DFT-HSE06 predicts that the sodium neodymium bromide NaNdBr4 (P2/c) (remark: 4f levels left out) has a theoretical E_gap of 4.84 eV.

an optimally tuned hybrid (PBE-based, with a spin-orbit correction) predicts that defect chalcopyrite CdIn2Te4 has a min. direct gap minus Eg (optimally tuned hybrid DFT) of 0.00 eV.

DFT-HSE06 predicts that β-Sr2SiO4 (P21/c) has a formation energy from the elements of -3.12 eV per atom. As measured, Sr2SiO4 (P21/c) has a formation enthalpy of -2329 kJ/mol (monoclinic).

r2SCAN+rVV10 gives Li3Nb7O19 (P63/m) a mean atomic volume of 11.5 A^3/atom.

PBEsol, with HSE06's band energies gives MgSnP2 (I-42d) an acoustic-phonon contribution to the hole resistivity, to the nearest 5% of 15 %, a momentum relaxation time τm for holes of 51 fs, a hole mobility μh along the tetragonal, trigonal or hexagonal c axis of 160 cm² V⁻¹ s⁻¹, a hole mobility μh along the most favorable axis, calculated with full matrix elements of 160 cm² V⁻¹ s⁻¹, an abs(S) at nh = 10¹⁸ cm⁻³ (same model) of 420 μV K⁻¹ and a hole density-of-states effective mass (HSE06 bands) of 0.67 m₀.

DFT-r2SCAN gives Cu3PSe2S2 (Pmn2_1) a mean atomic volume of 18.7 A^3/atom.

DFT-r2SCAN predicts that Y2AuGa3 (P3m1) has a compression modulus of 86 GPa.

DD-RSH-CAM with spin-orbit coupling predicts that the potassium copper tantalum selenide KCu2TaSe4 (Ama2) has a theoretical lowest direct band-to-band transition energy minus band gap in DD-RSH-CAM of 0.05 eV.